First-principles data

According to optB88-vdW, a Cs atom occupying a Rb lattice site (CsRb) in RbI3 (space group Pnma) (1/8 substitution) (remark: doubtful: it includes the strain energy of another functional's geometry) has a substitution energy of -0.17 eV.
At the r²SCAN level, a Be atom occupying a Pt lattice site (BePt) (site 3 of 3) in tetragonal Pt3Al (space group P4/mbm) (1/24 substitution) shows a substitution energy of -0.28 eV.
At the r²SCAN level, As substituting for Sn (site 1 of 4) in Sn2Si3 (space group Cm) (1 in 12) shows a substitution energy of 0.49 eV.
At the HSE06 level, a Sr atom occupying a Na lattice site (SrNa) in KNa2BO3 (space group Pmmn) (1/8 substitution) (remark: doubtful: it includes the strain energy of another functional's geometry) shows a substitution energy of 0.88 eV.
According to PBEsol, a Pd atom occupying a Ru lattice site (PdRu) in CaRu2Ga3 (space group Cmcm) (1/8 substitution) has a substitution energy of -0.97 eV.
According to PBEsol, a Cl atom occupying a Se lattice site (ClSe) (5-fold site) in RbSnSe2S (space group P-1) (1/12 substitution) has a substitution energy of -0.29 eV.
According to HSE06, a Ge atom occupying an In lattice site (GeIn) (site 2 of 3) in In3PAs2 (space group P21) (1/12 substitution) (remark: doubtful: it includes the strain energy of another functional's geometry) has a substitution energy of 1.51 eV.
According to r²SCAN, a Sb atom occupying a P lattice site (SbP) (3-fold site) in BaP3 (space group C2/m) (1/24 substitution) has a substitution energy of 0.73 eV.
At the PBEsol level, a Pt atom occupying a Ni lattice site (PtNi) in Li2NiO6I (space group R3) (1/4 substitution) (remark: doubtful) shows a substitution energy of 0.02 eV.
According to PBEsol, a Co atom occupying a Ni lattice site (CoNi) in Cu2NiAsS4 (space group I-42m) (1/4 substitution) has a substitution energy of 0.24 eV.
According to r²SCAN, a Ta atom occupying a Nb lattice site (TaNb) in ZrNbAlC (space group P63mc) (1/8 substitution) has a substitution energy of -0.03 eV.
At the HSE06 level, a Si atom occupying a Ga lattice site (SiGa) in Ru2GaB (space group P21/m) (1/8 substitution) shows a substitution energy of -0.39 eV.